The (100) face of CaZn2Ge2 [P4/nmm, tetragonal] (8.5 Å film) was studied in DFT (PBEsol), where its surface energy equals 0.83 J/m2.
The (110) surface of ZnSnSb2 [I-42d] (6.8 Å film) was studied in PET-OMat-S+D3(BJ) (machine-learned potential), where its surface energy equals 0.62 J/m2.
Within DFT-LDA, the (001) face of TiGeSi [C2/c, monoclinic] (10.9 Å film) (remark: doubtful: it includes the strain energy of another functional's geometry) is found to have a surface energy of 2.09 J/m2.
The (11-20) surface of CaSiGe [R3m] (7.8 Å film) was studied in r2SCAN+D3(BJ) (remark: doubtful: it includes the strain energy of another functional's geometry), where its surface energy equals 1.19 J/m2.
Within optB88-vdW, the (110) face of KNaH2 [P4/mmm, tetragonal] (12.8 Å film) is found to have a surface energy of 0.21 J/m2.
The (11-20) face of ZnSiSb2 [P3m1, trigonal] (6.5 Å film) was studied in DFT-LDA, where its surface energy equals 0.46 J/m2.
The (11-20) face of GaBAs2 [R3m, rhombohedral] (3.7 Å film) was studied in DFT-LDA (remark: doubtful: it includes the strain energy of another functional's geometry), where its surface energy equals 0.60 J/m2.
Within WC, the (110) face of CaMgGe [F-43m, cubic] (19.2 Å film) (remark: doubtful: it includes the strain energy of another functional's geometry) is found to have a surface energy of 0.85 J/m2.
Within r2SCAN meta-GGA, the (001) face of rock-salt YbS (8.5 Å film) is found to have a surface energy of 0.67 J/m2.
Within DFT (PBE), the (11-20) face of GaAl2Sb3 [P3m1, trigonal] (4.4 Å film) is found to have a surface energy of 0.42 J/m2.
The (11-20) face of hexagonal ZnS (7.6 Å film) was studied in PBE+D4 (remark: doubtful: it includes the strain energy of another functional's geometry), where its surface energy equals 0.60 J/m2.
The (10-10) face of Sc2AlN3 [P-3m1, trigonal] (8.1 Å film) was studied in PET-OMat-S (machine-learned potential), where its surface energy equals 2.76 J/m2.
Within DFT (PBEsol), the (11-20) face of TlGaPAs [R3m, rhombohedral] (4.1 Å film) is found to have a surface energy of 0.44 J/m2.
Within DFT (PBEsol), the (11-20) surface of Sc2SeTe2 [P-6m2] (4.4 Å film) (remark: doubtful: it includes the strain energy of another functional's geometry) is found to have a surface energy of 0.54 J/m2.
The (001) face of AuO2 [I4_1/amd, tetragonal] (11.8 Å film) was studied in DFT (PBEsol), where its surface energy equals 1.51 J/m2.
Within DFT (PBE), the (10-10) face of In6AsP2Sb3 [P31m, trigonal] (13.4 Å film) is found to have a surface energy of 0.30 J/m2.
The (10-10) surface of GaSe [P63/mmc] (16.3 Å film) was studied in DFT-LDA (remark: doubtful: it includes the strain energy of another functional's geometry), where its surface energy equals 0.48 J/m2.
Within DFT (PBE), the (110) surface of V2N [I41/amd] (4.2 Å film) (remark: doubtful: it includes the strain energy of another functional's geometry) is found to have a surface energy of 2.78 J/m2.
The (001) face of Ir2Co3 [Immm, orthorhombic] (19.4 Å film) was studied in DFT-LDA (remark: doubtful: it includes the strain energy of another functional's geometry), where its surface energy equals 3.84 J/m2.
The (100) face of MoGe2 [Pnma, orthorhombic] (9.5 Å film) was studied in PET-MAD-S 1.6 (machine-learned potential), where its surface energy equals 1.73 J/m2.
Within r2SCAN+rVV10, the (100) face of ε-Cu3Sn [Pmmn, orthorhombic] (8.5 Å film) (remark: doubtful: it includes the strain energy of another functional's geometry) is found to have a surface energy of 1.23 J/m2.
The (10-10) face of InP [P6_3/mmc, hexagonal] (6.7 Å film) was studied in DFT-LDA (remark: doubtful: it includes the strain energy of another functional's geometry), where its surface energy equals 0.72 J/m2. Experiment gives InP (F-43m) a surface energy of 0.86 J/m² ((110) face, fracture surface energy).
Within PET-OMAD-S (machine-learned potential), the (11-20) face of InAlPSb [P3m1, trigonal] (6.4 Å film) is found to have a surface energy of 0.44 J/m2.
Within DFT-LDA, the (11-20) surface of GaAlNAs [R3m] (7.0 Å film) (remark: doubtful: it includes the strain energy of another functional's geometry) is found to have a surface energy of 0.34 J/m2.